DFT results

| compound | symmetry | system | theory | out-of-plane strain ε_⊥ for the (0001) orientation [%] |
|---|---|---|---|---|
| ordered Hg0.5Zn0.5S | No. 160 | biaxial ε_∥ = +1%, (0001) plane | PBE | -0.693 |
| HfVS4 | P-3m1 | -2.4% biaxial strain in the (0001) plane | rev-vdW-DF2 | 1.091 |
| Co3RuGeSi3 | No. 146 | biaxial ε_∥ = +1.5%, (0001) plane | PBEsol | -1.230 |
| ordered CdSe0.75Te0.25 | No. 156 | biaxial ε_∥ = +1.2%, (0001) plane | PBE | -0.979 |
| ordered Cd0.5Hg0.5S | No. 156 | biaxial ε_∥ = -0.75%, (0001) plane | PBEsol | 0.709 |
| HgCd2SeTe2 | No. 156 | biaxial ε_∥ = -0.75%, (0001) plane | r2SCAN | 0.781 |
| CuAl | No. 187 | biaxial ε_∥ = +1.6%, (0001) plane | LDA | -1.104 |
| Zn7MgS6Se2 | No. 156 | biaxial ε_∥ = -3%, (0001) plane | r2SCAN | 2.000 |
| Ga2TeSe | P63mc | -3% biaxial strain in the (0001) plane | PBE+D3(BJ) | 1.563 |
| ReO3 | No. 182 | biaxial ε_∥ = +3%, (0001) plane | PBEsol | -2.104 |
| MoNbHf2N4 | No. 156 | biaxial ε_∥ = +0.8%, (0001) plane | PBE | -0.520 |
| ScIn3O6 | No. 146 | biaxial ε_∥ = -3%, (0001) plane | PBE | 3.096 |
| HfTiBN | R3m | -1% biaxial strain in the (0001) plane | PBE | 0.670 |
| wurtzite ZnS | P63mc | +2.4% biaxial strain in the (0001) plane | PBE | -1.339 |
| CdHgTe2 | P3m1 | +0.5% biaxial strain in the (0001) plane | PBEsol | -0.384 |
| Al2O3 | No. 148 | biaxial ε_∥ = +0.8%, (0001) plane | PBEsol | -0.366 |
| MnCr3Si4 | No. 146 | biaxial ε_∥ = -1.6%, (0001) plane | LDA | 1.134 |
| Mg2AsI | No. 160 | biaxial ε_∥ = +1.5%, (0001) plane | PBEsol | -1.035 |
| GaP | No. 166 | biaxial ε_∥ = -1.5%, (0001) plane | PBEsol | 0.508 |
| Zr3CN2 | No. 164 | biaxial ε_∥ = +2%, (0001) plane | PBEsol | -1.300 |
| Zr2Ti3N5 | R-3m | -1% biaxial strain in the (0001) plane | PBE | 0.810 |
| NiPtFe | No. 156 | biaxial ε_∥ = -0.5%, (0001) plane | PBE | 0.362 |
| Mg2HgSeTe2 | No. 156 | biaxial ε_∥ = -1.2%, (0001) plane | PBEsol | 1.081 |
| NiTiCl6 | R3 | -1.5% biaxial strain in the (0001) plane | rev-vdW-DF2 | 0.611 |
| GaInNAs | No. 160 | biaxial ε_∥ = -2%, (0001) plane | PBE | 1.150 |
| Pt3SeS5 | No. 156 | biaxial ε_∥ = +3%, (0001) plane | rev-vdW-DF2 | -5.279 |
| MoWSTe3 | No. 156 | biaxial ε_∥ = -1%, (0001) plane | rev-vdW-DF2 | 0.464 |
| MnSnCl6 | R3 | +2% biaxial strain in the (0001) plane | rev-vdW-DF2 | -0.827 |
| Na5Cl4Br | R-3m | +1.2% biaxial strain in the (0001) plane | PBEsol | -1.076 |
| Pb4SSe2Te | No. 160 | biaxial ε_∥ = -1%, (0001) plane | PBE | 1.014 |
| AlScO3 | No. 155 | biaxial ε_∥ = -1%, (0001) plane | PBE | 0.764 |
| LiBSe2 | No. 156 | biaxial ε_∥ = +3%, (0001) plane | LDA | -1.226 |